pristine anatase TiO2(101), surface O atom (bonded to 2 Ti, and to Mo of the adsorbate; 0.1 Å above the adsorbate-free surface's top heavy atom) beside intact adsorbed MoOCl4, surface coverage 0.86 nm⁻² by r²SCAN+rVV10 (remark: partly dissociated, with a bond stretched by over 18%; at best metastable, as a reacted form is lower) => minimum O–Ti bond length 2.07 angstrom, longest O–Ti bond length 2.10 angstrom, r(O_surf–Mo_ads) 1.90 angstrom